| Formula | System | Theory | Remark | Reaction energy to the adsorbed products, relative to the separated reactants [eV] |
|---|---|---|---|---|
| (2×1)-O/W(110) with 1/2 ML of O at 3-fold sites | reaction Hf(NMe2)4 → C8H23HfN4* + H* (by C-H scission, on the surface's metal atoms; Hf(NMe2)4 = tetrakis(dimethylamido)hafnium) at a full inhibitor layer of butanethiol (bound by BuSH → C4H9S* + ½ H2; 5.3 per nm²), less one molecule per cell,, slab cell with a surface area of 1.70 nm² | optB88-vdW//r2SCAN+rVV10 | not checked against measurements; a product has no bond to the surface, and might desorb; the reference layer relaxed to a lower form | 0.14 |